Computed values

compound & system & functional & remark & result \\
\hline
hydroxylated monoclinic HfO2(-111), with 2.3 terminal OH and 2.3 bridging OH per nm² & band of the Hf-O stretch of O bonded to Hf and Si (mixed with the antisymmetric Hf-O stretch of O bonded to three Hf and Si; one mode per cell) at the reacting site after the step O-H* + SiCl4 → O-SiCl3* + HCl, 1.3 nm² cell & rev-vdW-DF2 & the product may have lower forms & average interatomic distance in the bonds that stretch 2.068 Å \\
otherwise hydrogen-covered silicon (110) face & band of the Ge-Cl stretch of Cl bonded to Ge (one mode per cell) at the reacting site before the step Cl* + H* → HCl(g) (at two top atoms that face each other across a trough (Ge-Cl and Ge-H)), A_cell = 1.3 nm² & rev-vdW-DF2 & - & average interatomic distance in the bonds that stretch 2.226 Å \\
bare Ru(0001) & band of the symmetric Ru-C stretch of CH2 bonded to C and three Ru (mixed with the skeletal bend at Ru bonded to C and 9 Ru; one mode per cell) at the reacting site after the step ZnEt2 → ZnEt* + Et*, 1.0 nm² cell & r²SCAN+rVV10 & the product may have lower forms & average interatomic distance in the bonds that stretch 2.204 Å; Cartesian spring constant between the bonded atoms along the internuclear axis 3.3 eV/Å²; relative contribution of the named vibration to the band 58 % \\
Mo(110) with O occupying threefold hollows at half-monolayer coverage, (2×1) & band of the symmetric Mo-N stretch of NH bonded to two Mo and N (mixed with the skeletal bend at NH bonded to two Mo and N; one mode per cell) at the reacting site after the step N2H4 → NHNH2* + H* (N2H4 dissociates at a bond to H), A_cell = 1.1 nm² & rev-vdW-DF2 & the product may have lower forms & average interatomic distance in the bonds that stretch 2.145 Å \\